First-principles data

LDA predicts that wurtzite AlN with substitutional Si (8.33% of cations) and substitutional C (8.33% of anions) (stress-free, one quasi-random Al44Si4C4N44 cell, single domain) (remark: not checked against measurements) has an elastic constant C$_{11}$ of 399 GPa, an elastic constant C$_{12}$ of 142 GPa, an elastic constant C$_{13}$ of 111 GPa, an elastic constant C$_{33}$ of 369 GPa and an elastic constant C$_{44}$ of 117 GPa.
HSE06 on r2SCAN+rVV10 geometries predicts that an isolated slab with 4 metal-atom layers built from bulk P42/nmc Hf$_{0.5}$Zr$_{0.5}$O$_{2}$ in the (110) orientation (indexed on a 3.6 × 3.6 × 5.2 Å cell, Hf and Zr in alternate planes, with 2 H2O taken up on each face per 26 Å² cell) (remark: this method missed its lab check; sensitive to the arrangement of H; the k-mesh can miss a band edge) has an ionisation potential from the bulk valence band maximum averaged over the two faces of 6.61 eV.
r²SCAN predicts that an In atom (bonded to 6 O; to 5 O without the defect; 2.85 Å from the defect) at interstitial H (charge -1; as a hydroxyl; nearest metals Zn at 2.5 Å, Zn at 2.6 Å, Zn at 2.6 Å, In at 2.9 Å and In at 2.9 Å) in amorphous In-Ga-Zn oxide (In:Ga:Zn = 5:1:3) (remark: such values missed their lab check, which had only other elements; a learned potential made the glass; metals trap two of the electrons, and in HSE06 such forms are almost never as stable as charge +1; includes a lasting rearrangement of the glass) has a ¹¹⁵In quadrupole coupling C_Q (eQV_zz/h) of -244 MHz and an asymmetry parameter η of the electric field gradient tensor of 0.75.
rev-vdW-DF2 on r2SCAN+rVV10 geometries predicts that single Mo adatom on a free-standing pristine 1H-WS$_{2}$ monolayer (remark: not checked against measurements; assumes that the spin changes freely) has an E$_{b}$ for penetration through the sheet, from the landing site of 2.40 eV.
r²SCAN predicts that amorphous InGaZnO4 (cooled at 270 K/ps) (remark: a learned potential made the glass) has a share of linked metal-oxygen polyhedra that share a corner of 80 %, a share of linked metal-oxygen polyhedra that share an edge of 20 % and a share of linked metal-oxygen polyhedra that share a face of 0 %.
ωB97M-V//ωB97X-D3(BJ) gives gaseous MoEt⁻ (anion of: ethylmolybdenum) a multiplicity of the most stable spin state of 5.
B3LYP-D4/C-PCM gives the third transition state in the aqueous cleavage of the Ge-O bond of Ge(OH)3-OH by F⁻ (3 further explicit waters, etchant at 1 mol/L, associative path; at this point: Ge-O breaks and H transfer) a r(Ge–O_leaving) of 2.179 Å and an imaginary frequency magnitude of 637 cm⁻¹.
G₀W₀@r2SCAN + r2SCAN relaxation energies gives an As interstitial ($\mathrm{As_{i}}$) in cubic aluminium phosphide (remark: a lower state may be missing; a charge may not be stable; not converged with the cell's size; not checked against measurements) a (+1/0) donor level above the valence band of 1.47 eV and a (0/-1) acceptor level above the valence band of 1.65 eV.
rev-vdW-DF2//r2SCAN+rVV10 gives the reaction Sc* + 3 F* + 2 SiCl4(g) → Sc vacancy + ScFCl2(g) + 2 SiFCl3(g) at a top Sc atom (originally bonded to 5 F) on ScF$_{3}$(100) slab at its fivefold-coordinated site (1.62 nm² cell) (remark: r2SCAN+rVV10 missed its lab check on which materials etch; the vacancy's form may be peculiar to r2SCAN+rVV10) a net reaction energy per atom removed of 4.42 eV.
HISS gives the •Si≡Si3 defect near the HfO$_{2}$/Si(001) interface (0.7 Å into the Si from interface 2, the lower (001) face of Si against HfO2, total charge +1, reaction: Si-H + H on an anion → bare Si + H2) (remark: one path at one site in one model; may include a change elsewhere in the stack; the same calculation in HSE06 missed its lab check) a forward activation energy of 2.09 eV, a backward barrier of 0.15 eV and an energy change of the reaction (products minus reactants) of 1.94 eV.
PBEsol ΔSCF on r2SCAN+rVV10 geometries gives an O atom (bonded to O, and to Al of the surface; one of 2 alike) of intact adsorbed O3 on bare Al(111) surface (coverage 0.91 per nm²) (remark: not checked against measurements; at best metastable, as a reacted form is lower) an O 1s XPS BE shift (ref. O bonded to O in O$_{3}$ gas, adsorbate-free surface WF added) of -6.81 eV.
transition-state theory on r2SCAN+rVV10 gives the reaction O-H* + RuO4 → O-RuO3(OH)* on hydroxylated wurtzite ZnO(0001) (5.6 bridging OH/nm²) (1.08 nm² cell, gas at 10 Pa) (remark: this method missed its lab check on sticking probabilities; a higher saddle may lie on the way; includes a rearrangement of the surface; other bonds change too; the path was followed in a higher electronic state; the polar slab has an unscreened field; the product can fall back, so it assumes a further step that takes 1 s) a log10(r$_{net}$ / s⁻¹) per site at 150 °C, competing reactions neglected of 0.0, a log10(r$_{net}$ / s⁻¹) per site at 250 °C, competing reactions neglected of -2.3, a log10(r$_{net}$ / s⁻¹) per site at 350 °C, competing reactions neglected of -3.9 and a log10(r$_{net}$ / s⁻¹) per site at 450 °C, competing reactions neglected of -5.1.
r²SCAN gives Au (fcc) Σ=3 asymmetric tilt boundary, GB planes (22$\bar{1}$)/(001), rotation axis [1$\bar{1}$0] a distance from the center of the largest interstitial hole to the nearest nucleus of 2.20 Å.
r²SCAN gives Cl substituting for Al at the Σ3 (112)[1-10] symmetric tilt grain boundary in CsCl-type NiAl (substituting for Al 3.6 Å from the boundary plane, one solute atom per 0.80 nm²) (remark: not checked against measurements) an energy of the segregated solute minus that of the solute on a substitutional site in bulk NiAl of -0.03 eV.
vdW-DF2 predicts that Hf(NMe2)4 adsorbed on bare cubic TaN(100), distorted (coverage 0.65 per nm², intact) (remark: the same calculation in r2SCAN+rVV10 missed its lab check; the clean slab has a lower form in this method; may include a relaxation of the slab itself; the thin slab distorts; the surface is metastable, as it has a lower form) has an adsorption energy, negative when adsorption is favourable of -2.48 eV.
harmonic transition-state theory on optB88-vdW//rev-vdW-DF2 gives Ti(CH$_{3}$)Cl(ads) → TiCl(ads) + CH$_{3}$(ads) on C54-phase TiSi$_{2}$(111) with Si termination (remark: the same calculation in rev-vdW-DF2 missed its lab check on barriers) a log10(k$_{1}$/s⁻¹), forward step, T = 200 °C of 11.8, a log10(k$_{1}$/s⁻¹), forward step, T = 300 °C of 11.9, a log10(k$_{1}$/s⁻¹), forward step, T = 400 °C of 12.1 and a common logarithm of the rate constant of the back reaction in s⁻¹ per site, at 300 °C and unit coverages of 8.9.
BEEF-vdW on rescaled rev-vdW-DF2 geometries predicts that I in place of one Si atom 0.5 Å below the Si-terminated tetragonal WSi2(112) surface (I relaxes off the site) (remark: the same calculation in rev-vdW-DF2 missed its lab check on pure metals) has a substitution energy ΔE$_{sub}$ (I source: HI gas minus 0.5 H$_{2}$, Si sink: solid Si) of -0.55 eV and an energy of segregation from the corresponding site 4.4 Å deep to this site (negative if favorable) of -5.05 eV.
HSE06 on r2SCAN geometries predicts that an O atom (bonded to 1 In, 1 Ga and 2 Zn; 2.85 Å from the defect) at an O vacancy holding one H (charge +1; as H on metal; the missing O was bonded to 1 Ga and 2 Zn; nearest metals Ga at 1.7 Å, Zn at 1.9 Å, Zn at 2.9 Å, Ga at 3.4 Å and Zn at 3.4 Å) in amorphous mixed oxide of indium, gallium and zinc in the atomic proportions 1:1:4 (remark: such values missed their lab check; a learned potential made the glass) has a ¹⁷O C_Q of 1.58 MHz.
r2SCAN + Boltzmann transport with a constant relaxation time predicts that Ca2Pd2Cd (Immm) (r2SCAN structure, axes a < b < c) (remark: this method missed its lab check on Hall coefficients for a constant mean free path) has a low-field Hall coefficient R$_{0}$ for H ∥ a at T = 295 K of -1.25 ×10⁻¹⁰ m³/C, a normal Hall coefficient at 295 K (low field along b, negative for n-type conduction) of -1.00 ×10⁻¹⁰ m³/C, an ordinary weak-field Hall coefficient at 295 K with the field along the c axis (negative for electron-like carriers) of -1.70 ×10⁻¹⁰ m³/C and an ordinary Hall coefficient R$_{0}$ in the weak-field limit at 295 K, averaged over directions (negative for electron-like carriers) of -1.32 ×10⁻¹⁰ m³/C.
r2SCAN+rVV10 gives anatase TiO2 with 1 Zr for Ti in 8 formula units ((101) film at -2% biaxial strain, space group Cm) (remark: not checked against measurements) a deformation energy vs. the unstressed lattice of 23.0 meV per formula unit and a ⟨σ$_{∥}$⟩ (tension positive) of -5.1 GPa.
rev-vdW-DF2//r2SCAN+rVV10 predicts that N,N'-di-tert-butylacetamidine adsorbed on α-cristobalite SiO2(101) with 4.9 single silanols per nm² (coverage 0.61 per nm², intact) (remark: the same calculation in r2SCAN+rVV10 missed its lab check) has an adsorption energy, negative when adsorption is favourable of -1.13 eV.
scalar-relativistic r2SCAN gives an isolated neutral C–I atom pair (lowest electronic state found, head-on collision, by centre-of-mass energy) (remark: not checked against measurements) a classical turning point at 1 eV of 1.559 Å, a classical turning point at 3 eV of 1.494 Å, a classical turning point at 10 eV of 1.355 Å, a classical turning point at 30 eV of 1.165 Å, a classical turning point at 100 eV of 0.899 Å and a classical turning point at 300 eV of 0.656 Å.
r2SCAN+rVV10 on rescaled PBEsol geometries gives the open [11$\bar{2}$] step on the (111) surface of copper (Fm$\bar{3}$m) (unreconstructed, one layer high) (remark: not checked against measurements; fitted to a few narrow terraces) a step interaction parameter A (E$_{int}$/L = A/w² for step length L and terrace width w) of 133 meV Å.
HSE06+rVV10 on r2SCAN+rVV10 geometries gives Ga adatom on free-standing 1H-WS$_{2}$ monolayer with a W monovacancy (where it lands, in a periodic sheet of 80 atoms) a highest occupied level relative to vacuum on the atom side of -5.96 eV and a LUMO energy relative to the vacuum level on the atom's side of -4.98 eV.
r2SCAN+rVV10 gives lone nickel adatom on suspended monolayer 1H-MoTe$_{2}$ with one oxygen dopant replacing an Te atom of the upper face (where it lands from above) a Bader effective charge of Ni, positive for electron loss of -0.03 e, a m$_{Hirshfeld}$(Ni) of 0.00 μB, a total magnetisation of 0 μB, a shortest nickel–oxygen distance of 2.00 Å, a shortest nickel–molybdenum distance of 2.31 Å and a shortest nickel–tellurium distance of 2.45 Å.
LAK gives monoclinic tantalum trisulfide (P2$_{1}$/m) (r2SCAN structure, axes b < a < c) (remark: without dispersion, so weakly bound layers or chains may lie too far apart) an average carrier speed at the Fermi level of 5.72 ×10⁵ m/s.
r2SCAN+rVV10//rev-vdW-DF2 gives the reaction IrCp(CO)2* + O* → Ir(cyclo[CCHCHCHCH])(CO)2* + OH* on Ir(211) (remark: the same calculation in rev-vdW-DF2 missed its lab check; a pose with a barely broken bond is lower) an activation barrier with respect to the separately adsorbed reactants of 2.21 eV.
r2SCAN with semicore states predicts that a Zn atom (bonded to 4 O at 1.90 to 2.17 Å) in amorphous mixed oxide of indium, gallium and zinc in the atomic proportions 1:3:2 (defect-free, quenched sample 7) (remark: such values missed their lab check; a learned potential made the glass) has a ⁶⁷Zn NQCC (C_Q) of -29.6 MHz.
r2SCAN+rVV10 predicts that a top Cu atom (originally bonded to 4 Cl) carrying 1 py (py = pyridine) on CuCl$_{2}$(001) (1.67 nm² cell) (remark: a lower magnetic state may exist; a state may be metastable) has a Bader net atomic charge (NAC) of Cu of 1.03 e, a combined Bader charge of the ligands of 0.20 e, a Cu atom outward displacement of 1.51 Å, a minimum Cu-surface bond length of 2.28 Å and a remaining back-bond count of the Cu atom to the surface of 4.
binary-encounter-Bethe (BEB) theory on Hartree-Fock orbitals with an ωB97M-V threshold predicts that gaseous GaMe(OiPr) (name: isopropoxo(methyl)gallium) (remark: not checked against measurements) has a maximum total electron-impact ionization cross section of 15.4 Å² and a peak position of the electron-impact ionization cross section of 78 eV.
HSE gives Cr on In's site in In3AlAs4 (P-43m) (an ordered alloy) (remark: spin-orbit coupling matters here, and is left out; less sure for a partly filled d or f shell; this method missed its lab check) a (0/-1) acceptor level above the valence band of 0.54 eV and a (0/-1) acceptor level below the conduction band of 0.49 eV.
ωB97M-V//ωB97X-D3(BJ) gives the unimolecular decomposition of the isolated, weakly bound CF$_{3}$CH$_{2}$OCF$_{2}$CHF$_{2}$⁻ complex to CHF$_{2}$CF$_{2}$OCHCF$_{3}$⁻ and atomic H (parent molecule: 1,1,2,2-tetrafluoroethyl 2,2,2-trifluoroethyl ether) (remark: not checked against measurements) a D(0 K) of 2.84 eV.